{"formula": "amorphous ternary oxide containing indium and zinc in a mole ratio of 5 to 1", "case": "O atom (bonded to 4 In; 2.91 Å from the defect) at an O vacancy holding one H (charge -1; as H on metal; the missing O was bonded to 3 In; nearest metals In at 1.9 Å, In at 2.0 Å, In at 2.4 Å, In at 2.7 Å and Zn at 4.0 Å)", "xc": "r2SCAN", "remark": "such values missed their lab check; a learned potential made the glass; the structure isn't a minimum in HSE06; it may ionize in a larger cell; metals trap two of the electrons, and in HSE06 such forms are almost never as stable as charge +1; the sign means little, as η is near 1", "quadrupole coupling C_Q of ¹⁷O [MHz]": 1.20, "field-gradient asymmetry η": 0.95}
{"formula": "Si(100)-(2×1) surface with all dimers doubly occupied by Cl (one per dimer atom)", "case": "one impact of a neutral 25 eV Ar atom, incident along the normal, aimed at a point 0.1 Å from the highest Si atom, on a line that passes 0.75 Å from Cl 1.9 Å above the top and 0.10 Å from Si at the top, slab at 0 K, depths below the host's highest atom, negative above it", "xc": "r²SCAN molecular dynamics", "remark": "one trajectory, not a mean", "depth of the projectile (at 41.7 fs) [Å]": -2.52, "depth of the projectile (at 59.5 fs) [Å]": -2.17, "depth of the projectile (at 137.3 fs) [Å]": -1.90, "depth of the projectile (at 179.3 fs) [Å]": -2.07, "depth of the projectile (at 221.3 fs) [Å]": -2.48, "depth of the projectile (at 305.3 fs) [Å]": -3.67}
{"formula": "a free-standing (101) film of 5 cation layers cut from tetragonal (P42/nmc) Hf0.5Zr0.5O2", "case": "indexed on a 3.6 × 3.6 × 5.2 Å cell, Hf and Zr in alternate planes, with 1 × (3 O replaced by 2 N) on each face per 45 Å² cell", "xc": "r²SCAN+rVV10", "remark": "not checked against measurements; it may have no barrier to the lower form; only metastable; the k-mesh can miss a band edge", "ionisation energy (face with the higher vacuum level) [eV]": 6.33, "ionisation energy (face with the lower vacuum level) [eV]": 5.98, "electron affinity (face with the higher vacuum level) [eV]": 2.92, "electron affinity (face with the lower vacuum level) [eV]": 2.57, "computed band gap (counting any surface states) [eV]": 3.4}
{"formula": "AlN(0001) with 0.75 ML NH2 + 0.25 ML NH3 on the surface Al atoms", "case": "reaction N-H* + Hf(NO3)4 → N-Hf(NO3)3* + HNO3, in-plane cell area 1.00 nm²", "xc": "HSE06-D3(BJ)//r²SCAN+rVV10", "remark": "r2SCAN+rVV10 missed its lab check on barriers; a higher saddle may lie on the way; the polar slab has an unscreened field", "transition-state energy (relative to the separated reactants) [eV]": 1.23}
{"formula": "polar orthorhombic (Pca21) ZrO2 with Si on 6.25% of the cation sites", "case": "(001) film at -3% biaxial strain, one quasi-random Zr30Si2O64 cell", "xc": "HSE06 on r²SCAN+rVV10 geometries", "remark": "not checked against measurements", "computed band gap (counting any defect levels) [eV]": 5.3}
{"formula": "a 5-layer stack of MoS2 in AbA BaB AcA BaB AbA stacking", "case": "sites lettered from the bottom, anions in capitals", "xc": "rev-vdW-DF2", "remark": "not checked against measurements", "mean electrostatic potential at layer 2's atoms minus layer 1's (from the bottom) [mV]": 8.9, "mean electrostatic potential at layer 3's atoms minus layer 2's (from the bottom) [mV]": -60.0, "mean electrostatic potential at layer 4's atoms minus layer 3's (from the bottom) [mV]": 60.0, "mean electrostatic potential at layer 5's atoms minus layer 4's (from the bottom) [mV]": -8.9}
{"formula": "InGaZnO4 in the amorphous phase", "case": "O atom (of a hydroxyl; neighbours Ga at 1.95 Å (which has 4 O), Ga at 2.07 Å (5 O), In at 2.53 Å (6 O); H at 0.981 Å; 0.98 Å from the defect) at interstitial H (charge -1; as a hydroxyl; nearest metals Ga at 2.5 Å, Ga at 2.5 Å, Zn at 2.6 Å, Zn at 3.0 Å and In at 3.3 Å)", "xc": "r²SCAN ΔSCF", "remark": "a learned potential made the glass; it may ionize in a larger cell; metals trap two of the electrons, and in HSE06 such forms are almost never as stable as charge +1; includes a lasting rearrangement of the glass; without the cell's charged background, about 0.2 eV higher per unit of positive charge", "core-level O 1s binding-energy shift (relative to its element's mean in the defect-free film) [eV]": 1.54}
{"formula": "zincblende GaP", "sg": "F-43m", "case": "point defect Cl_P, +2 charge state, excluding phonon scattering by free carriers", "xc": "HSE06 (partly with r²SCAN force constants) + T-matrix and Boltzmann transport", "remark": "the same calculation in r2SCAN missed its lab check on dopants that give free carriers; the defect's scattering is probably a little low", "lattice thermal conductivity at 300 K (1e17 defects/cm³) [W/(m K)]": 112, "lattice thermal conductivity at 300 K (1e18 defects/cm³) [W/(m K)]": 103, "lattice thermal conductivity at 300 K (1e19 defects/cm³) [W/(m K)]": 73.3, "lattice thermal conductivity at 300 K (1e20 defects/cm³) [W/(m K)]": 36.9, "lattice thermal conductivity at 300 K (1e21 defects/cm³) [W/(m K)]": 15.5}
{"formula": "isolated W(ads) at step B (triangular microfacet) of Rh(111)", "xc": "r²SCAN+rVV10", "remark": "this method missed its lab check on metal adatoms; the adatom is metastable, as it's lower once it enters or rearranges the surface; the slab's magnetism may be an artefact", "adsorption energy at the step's foot, from the free atom (negative if bound) [eV]": -7.555}
{"formula": "polar Pca2₁ phase of Hf0.5Zr0.5O2 with 6.25 cat.% Ga and 6.25 cat.% Ta", "case": "all stresses relaxed to zero, one SQS model Hf14Zr14Ga2Ta2O64, homogeneous (not domain-wall) switching with polar and spacer layers swapped", "xc": "r²SCAN+rVV10", "remark": "another path to the same state is lower", "volume per cation site (at the transition state) [Å³]": 35.10, "computed band gap (at the transition state) [eV]": 4.5}
{"formula": "NbRh", "sg": "Pmma", "xc": "r²SCAN+SOC", "remark": "not checked against measurements; the lattice has imaginary phonons at 295 K in one or more functionals", "Fermi surface area summed over both spins [Å⁻²]": 37.2, "mean Fermi velocity [×10⁵ m/s]": 4.90, "density of states at the Fermi level [states/(eV atom)]": 0.818}
{"formula": "Cr(C2H3N3)(H2O)5³⁺ (aq)", "case": "octahedral, quartet, ligand bound by 1 ring N, protonated at ring N; ligand, in any protonation state: 1,2,4-triazole", "xc": "B3LYP-D4/C-PCM with no outer waters", "bond length from Cr to the ligand's ring N [Å]": 2.023, "shortest bond length from Cr to water [Å]": 1.994, "longest bond length from Cr to water [Å]": 2.015}
{"formula": "Zr-O bond breaking by HF(aq) plus H3O⁺(aq) in ZrO2 modeled as a ZrF3-OZr(OH)3 cluster", "case": "explicit solvation by 3 extra waters, 1 molar etchant in preassociated form, bond from metal to entering group formed first", "xc": "r²SCAN-D4/SMD//B3LYP-D4", "remark": "this method missed its lab check; the metal has fewer neighbors than in many solids, so may react far more easily than its film; the metal may hold too few waters; ωB97M-V's barriers on metals are below measured ones; forms with a further bridge, which can be much lower, were left out", "Gibbs energy barrier at 25 °C (largest rise from the reactants or any minimum reached first) [kJ/mol]": 54.3, "log10 of the Eyring rate per bond in s⁻¹ (25 °C, 1 mol/L of preassociated etchant)": 3.3}
{"formula": "tausonite (SrTiO3)", "case": "point defect Co_Ti", "xc": "DD-RSH-CAM", "remark": "less sure for a partly filled d or f shell; this method missed its lab check", "transition level above valence band (+1/-1) [eV]": 0.92, "transition level below conduction band (+1/-1) [eV]": 3.35, "transition level above valence band (-1/-2) [eV]": 2.20, "transition level below conduction band (-1/-2) [eV]": 2.07}
{"formula": "gaseous ScF3", "case": "name: scandium trifluoride", "xc": "ωB97X-D3(BJ)", "Sc-F distance (center to ligand) [Å]": 1.846, "F-Sc-F angle [degrees]": 120}
{"formula": "cleavage of the Si-N bond in SiF3-N(SiH3)2 (a Si3N4 model cluster) by aqueous F⁻", "case": "1 M etchant, 3 more waters treated explicitly, associative channel", "xc": "LC-ωPBE-D3(BJ)/SMD//B3LYP-D4", "remark": "this method missed its lab check; the change with temperature is unreliable; ωB97M-V's Si-N barriers are far below those from measured etch rates", "log10 of the Eyring rate per bond in s⁻¹ (80 °C, 1 mol/L of etchant)": 4.3}
{"formula": "gas-phase dissociation P(OMe)3 → P(OMe)2 + OCH3", "xc": "r²SCAN-D4//ωB97X-D3(BJ)", "remark": "not checked against measurements", "bond dissociation energy at 0 K [eV]": 3.66}
{"formula": "the aqueous equilibrium [Zr(O2)(OH)2(H2O)2] + H2O2 ⇌ [Zr(O2)2(H2O)4]", "case": "ligand, in any protonation state: peroxide", "xc": "ωB97M-V/C-PCM//B3LYP-D4 with no outer waters", "remark": "not checked against measurements, and ωB97M-V/SMD's mean absolute error on binding constants is 8.1 log units", "log10 of the equilibrium constant at 25 °C": -1.3}
{"formula": "In–Lu pair (neutral atoms, isolated)", "case": "lowest electronic state obtained, classical binary collision, repulsive part of the potential only, energy in the centre-of-mass frame", "xc": "scalar-relativistic ωB97M-V", "remark": "not checked against measurements", "momentum-transfer cross section (at 100 eV) [Å²]": 5.44, "momentum-transfer cross section (at 300 eV) [Å²]": 3.45, "momentum-transfer cross section (at 1000 eV) [Å²]": 1.99, "momentum-transfer cross section (at 3000 eV) [Å²]": 1.12}
{"formula": "dissociation of WOCl4⁻ into WOCl3⁻ and Cl in the gas phase", "xc": "ωB97M-V//ωB97X-D3(BJ)", "remark": "not checked against measurements", "dissociation energy at 0 K [eV]": 4.08}
{"formula": "gaseous MgF(NH2)", "case": "name: amidofluoromagnesium", "xc": "ωB97X-D3(BJ)", "Hirshfeld charge on the Mg atom [e]": 0.79, "Hirshfeld charge on the F atom [e]": -0.45, "Hirshfeld charge on the amido ligand [e]": -0.34}
{"formula": "conversion of [Zr(OH)4(H2O)2] to [Zr(NO2)(OH)3(H2O)2] in water with uptake of HNO2 and release of H2O", "case": "ligand, in any protonation state: nitrite", "xc": "ωB97M-V/SMD//B3LYP-D4 with 12 explicit outer waters plus a DLPNO-CCSD(T) correction found without them", "remark": "not checked against measurements, and ωB97M-V/SMD's mean absolute error on binding constants is 1.8 log units", "log10 of the equilibrium constant at 25 °C": 4.0}
{"formula": "electron-induced dipolar dissociation of gaseous SiFClBrI into Br⁻ and SiFClI⁺", "xc": "PBE0-D3(BJ)//ωB97X-D3(BJ)", "remark": "not checked against measurements", "thermochemical threshold energy at 0 K [eV]": 8.49}
{"formula": "Mo(NH2)Cp adsorbed on Mo/N-terminated β-Mo2N(001)", "xc": "r²SCAN+rVV10//rev-vdW-DF2", "remark": "the same calculation in rev-vdW-DF2 missed its lab check", "formation energy (against Mo(s), CH4(g), NH3(g) and H2(g)) [eV]": 4.10}
{"formula": "post-reaction complex of the abstraction MoOCl3 + H → MoOCl2 + HCl in the gas phase", "case": "triplet electronic state", "xc": "ωB97X-D3(BJ)", "Mo-Cl distance (bond that the reaction breaks) [Å]": 2.69, "Mo-Cl Mayer bond order (bond that the reaction breaks)": 0.35, "H-Cl distance (bond that the reaction forms) [Å]": 1.29, "H-Cl Mayer bond order (bond that the reaction forms)": 0.93}
{"formula": "SiClCH3 adsorbed on Ni-terminated δ-Ni2Si(100) (axes b < a < c)", "xc": "RPBE//rev-vdW-DF2", "remark": "the same calculation in rev-vdW-DF2 missed its lab check; some starts fell apart, so it may be short-lived", "formation energy (against CH4(g), SiH4(g), HCl(g) and H2(g)) [eV]": -0.95}
{"formula": "AlH2(CH3)* → AlH2* + CH3* on Al-terminated Al3Ta(110)", "xc": "r²SCAN+rVV10//rev-vdW-DF2", "remark": "this method puts whole depositions too far uphill", "reaction energy (each species adsorbed separately) [eV]": 0.94}
{"formula": "gaseous SbCl2(NCO)", "case": "name: dichloro(isocyanato)antimony", "xc": "ωB97M-V without VV10//ωB97X-D3(BJ)", "remark": "not checked against measurements", "mean static electronic polarizability [Å³]": 12.9}
{"formula": "clean amorphous Al2O3 surface", "case": "Cl atom (bonded to Al of the surface) of reacted HCl (split into Cl (on Al) and H (on O)), coverage 0.90 × 10¹⁴ cm⁻²", "xc": "PBEsol ΔSCF on r²SCAN+rVV10 geometries", "remark": "not checked against measurements; one small patch, and a learned potential made the glass; other products may be lower", "core-level Cl 2p3/2 binding-energy shift (relative to Cl bonded to H in gaseous HCl) [eV]": -2.99}
{"formula": "gas-phase dissociative electron attachment e⁻ + SnH2Me2 → SnHMe2 + H⁻", "xc": "PBE0-D3(BJ)//ωB97X-D3(BJ)", "remark": "not checked against measurements", "thermochemical threshold energy at 0 K [eV]": 2.54}
{"formula": "bare Co(0001)", "case": "ordered monolayer of the alkyne C10H18 (R-C≡CH → RCC* + ½ H2, R = octyl), 5.44 molecules per nm², 2 per cell", "xc": "rev-vdW-DF2", "remark": "this kind of calculation missed its lab check", "monolayer thickness (from the uncoated surface's top atom to the molecules', not counting H) [Å]": 11.0}
{"formula": "alpha-cristobalite SiO2 (101) surface, single silanol coverage 4.9 /nm²", "case": "reaction O-SiMe3* + H2O → O-H* + SiMe3(OH) (inhibitor's displacement; following O-H* + SiMe3(NMe2) → O-SiMe3* + HNMe2; the grafted Si is bonded to one O of the surface), in-plane supercell area 1.63 nm²", "xc": "transition-state theory on HSE06-D3(BJ)//r²SCAN+rVV10", "remark": "not checked against measurements", "log10 of the rate of crossing the barrier in s⁻¹ (from the gas at 1 Torr, per free site, 100 °C)": -14.8, "log10 of the rate of crossing the barrier in s⁻¹ (from the gas at 1 Torr, per free site, 200 °C)": -11.4, "log10 of the rate of crossing the barrier in s⁻¹ (from the gas at 1 Torr, per free site, 300 °C)": -9.2, "log10 of the rate of crossing the barrier in s⁻¹ (from the gas at 1 Torr, per free site, 400 °C)": -7.6, "log10 of the rate constant of crossing the barrier in s⁻¹ (from the adsorbed state, 100 °C)": -12.2, "log10 of the rate constant of crossing the barrier in s⁻¹ (from the adsorbed state, 200 °C)": -7.1}